Calculated properties

[PBEsol+DMFT] tetragonal intermetallic Hf₂NbAu [P4/mmm]: max. long-lived d moment (PM state) = 0.118 μ_B, maximum instantaneous local moment of a d shell = 1.743 μ_B, quasiparticle mass renormalisation = 1.054
[HSE06] tetragonal intermetallic TiIn₃ [I4/mmm]: elastic stiffness constant C13 = 43.76 GPa, elastic stiffness constant C33 = 142.2 GPa, elastic stiffness constant C44 = 42.35 GPa, Poisson's ratio (Voigt–Reuss–Hill average) = 0.267, speed of sound (longitudinal, polycrystalline) = 4.321 km s⁻¹, polycrystalline shear wave velocity = 2.436 km s⁻¹
[r2SCAN] triclinic YLu₂ScO₆ (yttrium lutetium scandium oxide) [P1]: mean atomic volume = 13.6 A^3/atom
[RS-DDH] monoclinic Na₂ScSbS₄ [P2/m]: theoretical band gap = 2.31 eV